Simulation summary

Within DFT-r2SCAN, a Zn atom (bonded to 4 O; 3.38 Å from the defect) at interstitial H (charge -1; as H on metal; nearest metals Zn at 1.6 Å, Zn at 1.8 Å, Ga at 3.0 Å, Zn at 3.4 Å and Zn at 3.4 Å) in amorphous InGaZnO4 quenched at 3 K/ps (remark: such values missed their lab check; a learned potential made the glass; usually not the lowest form at this charge; includes a lasting rearrangement of the glass) is found to have a quadrupole coupling C_Q of ⁶⁷Zn of 28.6 MHz and a field-gradient asymmetry η of 0.49.